DFT results

We ran r2SCAN on LiSr2Mg2AlN4 (space group P21/c) and found that its mean atomic volume is 13.6 Å3/atom.
We ran r2SCAN on a (10-10) slab of HfV2O7 (space group P63/mmc) and found that its cation-site H2O adsorption energy is -1.67 eV, its cation-site NH3 adsorption energy is -1.73 eV and its relative energy of adsorption ΔE_ad(H2O) − ΔE_ad(NH3) at a surface metal or metalloid ion is 0.06 eV.
When Ra2CeOsO6 (space group R-3m) is calculated with r2SCAN, the mean atomic volume is 16.4 Å3/atom.
In the lab, Al2O3 (phase not stated) shows a band gap of 8.8 eV. When Al2O3 (space group R-3m) is calculated with HSE06, the calculated band gap is 0.00 eV.